Task: estimate the r²SCAN+rVV10 result for benzene adsorbed on bare Mo(110) (non-dissociative adsorption, θ = 0.89 nm⁻²).
Answer: shortest bond from adsorbate C to surface Mo 2.19 Å, largest change in C-C bond length on adsorption 0.067 Å and largest change in C-H bond length on adsorption 0.024 Å